Calculated properties

When CsNi3Sn5 (R-3m) is calculated with DFT (r2SCAN), the E_form is -0.1 eV per atom. When orthorhombic lithium magnesium nitride is calculated with hybrid DFT (HSE06), the E_form is -0.7 eV per atom. We ran r2SCAN+U on CrSi2O5 (C2/m) and found that its E_form is -2.8 eV per atom. When PaO2F (R-3m) is calculated with r2SCAN+rVV10, the E_form is -3.9 eV per atom. When BaCo2(AsO4)2 (P-1) is calculated with DFT (PBE), the E_form is -1.4 eV per atom. When RbKO (R-3m) is calculated with rev-vdW-DF2, the E_form is -1.1 eV per atom. We ran DFT (r2SCAN) on ReNi2Ir3 (P-62m) and found that its E_form is 0.0 eV per atom. We ran r2SCAN+rVV10 on Cs3CuCl5 (P-1) and found that its E_form is -1.8 eV per atom. We ran HSEsol on ordered Ba0.5Sr0.5I2 (Pmc21) and found that its E_form is -2.0 eV per atom. We ran DFT (r2SCAN) on Ba2ZnAlSi2 (Pmm2) and found that its E_form is -0.5 eV per atom. When La2MoH6 (Fm-3m) is calculated with r2SCANh, the E_form is -0.6 eV per atom. When BaCuF4 (R-3) is calculated with DFT (PBE), the E_form is -2.7 eV per atom. When ordered Rb0.5Na2.5P (Immm) is calculated with LAK, the E_form is -0.4 eV per atom. When Ta3As2Te2 (R-3m) is calculated with r2SCAN+rVV10, the E_form is -0.5 eV per atom. When EuZr2NbN4 (R-3m) is calculated with DFT (r2SCAN), the E_form is -1.6 eV per atom. We ran r2SCAN+rVV10 on Rb2Sr(TeO3)2 (R-3m) and found that its E_form is -1.9 eV per atom. We ran DFT (PBE) on rhombohedral bismuth (R-3m) and found that its E_form is 0.0 eV per atom. When Gd2BeO4 (Cmc21) is calculated with DFT (r2SCAN), the E_form is -3.4 eV per atom. When Be2MnO3 (Cc) is calculated with DFT (r2SCAN), the E_form is -2.5 eV per atom. We ran DFT (r2SCAN) on V3CP (Cmcm) and found that its E_form is -0.8 eV per atom. When MgRh3H4 (P4/mmm) is calculated with DFT (r2SCAN), the E_form is -0.1 eV per atom. We ran DFT (r2SCAN) on Co3Pt (Pmmn) and found that its E_form is -0.1 eV per atom. When NiRhF7 (C2/m) is calculated with r2SCAN+U, the E_form is -1.8 eV per atom. We ran DFT (PBE) on GdIrSi (Pnma) and found that its E_form is -1.0 eV per atom.